Simulation summary

## RuIr3O8 (R-3)
LDA results
cell volume per atom: 9.4 Å3/atom

## La2PdCuGe2 (P-6m2), at 6 GPa
rev-vdW-DF2 results
cell volume per atom: 21.5 Å3/atom

## CaCo2SiSn (I4mm)
GGA-PBEsol results
cell volume per atom: 16.8 Å3/atom

## NbZn2Ga (P4/mmm), -1.5% uniaxial strain along [100]
PET-OMat-S (machine-learned potential) results
cell volume per atom: 15.4 Å3/atom